Simulation summary

1. rock-salt PbTe (space group Fm-3m), uniaxial strain ∥ [001]: -2%: GW (G0W0 from PBE) calculated band gap 1.11 eV [lab value: unstrained PbTe (Fm-3m): band gap 0.3 eV (298 K)]